When AlAs (space group F-43m) doped with Si to 1.4×10²¹ cm⁻³ (6.25% substitution of As) (neutral dopants arranged periodically, fixed undoped r2SCAN cell, without spin-orbit interaction) is calculated with LAK on r²SCAN geometries (remark: the same calculation in HSE06 missed its lab check; the mass is rough, as the band is strongly mixed), the optical effective mass of the holes is 0.582 m_e and the unscreened plasma energy is 1.80 eV.
We ran r2SCAN on Zn-substituted InAlP₂ (P-4m2, 6.25% of Al atoms replaced, dopant density 6.8×10²⁰ cm⁻³) (long-range-ordered alloy, regularly spaced neutral dopants, constrained to the pristine r2SCAN cell, no SO coupling) (remark: the same calculation in HSE06 missed its lab check) and found that its optical effective mass of the holes is 0.682 m_e and its unscreened plasma energy is 1.17 eV.
We ran LAK on r²SCAN geometries on InAs (F-43m) with Sn on 6.25% of the As sites (1.1×10²¹ cm⁻³) (periodic array of neutral dopants, at the undoped r2SCAN+rVV10 lattice, no spin-orbit coupling) (remark: the same calculation in HSE06 missed its lab check; the band is ill-defined at some k-points; the mass is rough, as the band is strongly mixed) and found that its optical effective mass of the holes is 0.498 m_e and its unscreened plasma energy is 1.75 eV.
When 2H-MoS2 (P63/mmc) with As on 1.56% of the S sites (5.8×10²⁰ cm⁻³) (bulk layered crystal, periodic array of neutral dopants, at the undoped r2SCAN+rVV10 lattice, no spin-orbit coupling) is calculated with r²SCAN on r²SCAN+rVV10 geometries (remark: the same calculation in HSE06 missed its lab check), the optical effective mass of the holes is 0.887 m_e and the unscreened plasma energy is 0.946 eV.
We ran LAK on r²SCAN geometries on AlSb (space group F-43m) doped with Zn to 1.1×10²¹ cm⁻³ (6.25% substitution of Al) (ordered doping with neutral centers, lattice parameters constrained to undoped r2SCAN+rVV10 values, excluding spin-orbit coupling) (remark: the same calculation in HSE06 missed its lab check) and found that its optical effective mass of the holes is 0.441 m_e and its unscreened plasma energy is 1.83 eV.